{"compound": "K interstitial defect in hydrogenated a-C with 36 at.% H", "system": "charge +1, mean over cells' lowest sites", "method": "r²SCAN", "remark": "the glass is a bond-switching model", "Bader charge of K [e]": 0.88, "total spin moment of the cell [Bohr magnetons]": 0}
{"compound": "K_i in amorphous TiSi2O6", "system": "charge +1, mean over cells' lowest sites", "method": "r²SCAN", "remark": "a learned potential made the glass", "Bader charge of K [e]": 0.92, "total spin moment of the cell [Bohr magnetons]": 0}
{"compound": "K_i in amorphous Zr2Al2O7", "system": "charge +1, mean over cells", "method": "r²SCAN", "remark": "a learned potential made the glass", "q_Bader(K) at the migration saddle [e]": 0.74, "total magnetisation at the diffusion saddle point [Bohr magnetons]": 0, "nearest-neighbour distance of K at the migration saddle point [Å]": 2.24, "elastic strain energy of the glass network at the migration transition state [eV]": 2.52}
{"compound": "K single atom + 21.8° 5/7 tilt GB (B-B bonds) in free-standing h-BN monolayer", "system": "where it lands from below", "method": "r²SCAN+rVV10", "Bader charge of K [e]": 0.86, "K magnetic moment (Hirshfeld) [Bohr magnetons]": 0.08, "total spin moment of the cell [Bohr magnetons]": 1, "minimum K–B separation [Å]": 2.77}
{"compound": "one K atom on free-standing monolayer 1H-MoS2 with a vacancy of one Mo and three of its S neighbours (cut from the upper face)", "system": "where it lands from below", "method": "r²SCAN+rVV10", "Bader charge of K [e]": 0.89, "K magnetic moment (Hirshfeld) [Bohr magnetons]": 0.01, "total spin moment of the cell [Bohr magnetons]": 1, "minimum K–S separation [Å]": 3.26, "minimum K–Mo separation [Å]": 3.68}
{"compound": "K atom occupying an W site in amorphous WN", "system": "mean over sites", "method": "r²SCAN", "remark": "a learned potential made the glass", "Bader charge of K [e]": 0.67, "atoms-in-molecules (AIM) volume of K [Å³]": 12.9, "on-site magnetic moment of K [Bohr magnetons]": 0.0, "distance from K to its nearest neighbor [Å]": 2.35}
{"compound": "K_i in amorphous Ta2O5", "system": "charge +1, mean over cells", "method": "r²SCAN", "remark": "a learned potential made the glass", "QTAIM charge of K at the start of migration [e]": 0.87, "total spin magnetic moment at the initial NEB endpoint [Bohr magnetons]": 0, "nearest-neighbor distance of K in the initial state of migration [Å]": 2.54, "glass strain energy at the initial minimum of the migration path [eV]": 0.32}
{"compound": "an extra K atom in amorphous Ta4N5", "system": "relaxed from the largest voids, mean over sites", "method": "r²SCAN", "remark": "a learned potential made the glass", "Bader charge of K at the saddle point of the lowest-barrier hop [e]": 0.67, "Bader volume of K at the saddle point of the lowest-barrier hop [Å³]": 14.2, "K magnetic moment at the saddle point of the easiest hop [Bohr magnetons]": 0.0, "first-neighbor distance of K at the saddle of the hop with the lowest activation energy [Å]": 2.30}
{"compound": "K_i in amorphous Si2N2O", "system": "charge +1, mean over cells", "method": "r²SCAN", "remark": "a learned potential made the glass; the guest binds to a flaw of the glass in some cells", "QTAIM charge of K at the start of migration [e]": 0.87, "total spin magnetic moment at the initial NEB endpoint [Bohr magnetons]": 0, "nearest-neighbor distance of K in the initial state of migration [Å]": 2.63, "glass strain energy at the initial minimum of the migration path [eV]": 0.15}
{"compound": "interstitial K in organosilicate glass (SiCOH) with a CH3/Si ratio of 2/3", "system": "charge +1, mean over cells", "method": "r²SCAN", "remark": "the glass is a bond-switching model", "QTAIM charge of K at the start of migration [e]": 0.91, "total spin magnetic moment at the initial NEB endpoint [Bohr magnetons]": 0, "nearest-neighbor distance of K in the initial state of migration [Å]": 2.73, "glass strain energy at the initial minimum of the migration path [eV]": 0.30}